Computed values

TiN(111) covered by a complete O layer continuing the N sublattice, with H on one third of the O atoms, reaction Ru(tmm)(CO)3 → Ru(tmm)(CO)2* + CO (Ru(tmm)(CO)3 = tricarbonyl(trimethylenemethane)ruthenium) at a full inhibitor layer of 3-hexyne (bound by hexyne + H* → C6H11*; 3.1 per nm²), 1.62 nm² cell, gas at 10 Pa; transition-state theory on optB88-vdW//r²SCAN+rVV10 (remark: not checked against measurements; from a constrained structure, not a true saddle; with estimated vibrations); log10 of the rate constant from the adsorbed state in s⁻¹ at 250 °C: -42.3
amorphous Al2O3 with 7.2 OH per nm², carrying the product of O-H* + RuCp2 → O-Ru(C5H5)* + CpH, reaction Ru(C5H5)* + H2 → RuH* + CpH, 1.11 nm² cell, gas at 10 Pa; transition-state theory on ωB97M-V//r²SCAN+rVV10 (remark: not checked against measurements; a bond of the adsorbed molecule is much longer than in the gas; a lower path may exist; one patch of a glass that a learned potential made; the slab has a lower form; with estimated vibrations); log10 of the rate constant from the adsorbed state in s⁻¹ at 250 °C: -0.6
clean (111) surface of copper, reaction Ta(NMe2)5 → C10H29N5Ta* + H* (by C-H scission; Ta(NMe2)5 = pentakis(dimethylamido)tantalum) at a full inhibitor layer of aniline (bound by aniline → C6H6N* + ½ H2; 5.4 per nm²), less one molecule per cell,, 1.48 nm² cell, gas at 10 Pa; transition-state theory on optB88-vdW//r²SCAN+rVV10 (remark: not checked against measurements; from a constrained structure, not a true saddle; with estimated vibrations); log10 of the rate constant from the adsorbed state in s⁻¹ at 250 °C: -19.6
wurtzite CoO(0001) with 5.7 bridging OH per nm² (a model of cobalt's native oxide), reaction HfCl4 → HfCl3* + Cl* at a full inhibitor layer of 3-hexyne (bound by hexyne + H* → C6H11*; 2.8 per nm²), less one molecule per cell,, 1.40 nm² cell, gas at 10 Pa; transition-state theory on HSE06-D3(BJ)//r²SCAN+rVV10 (remark: not checked against measurements; with estimated vibrations); log10 of the rate constant from the adsorbed state in s⁻¹ at 250 °C: 8.5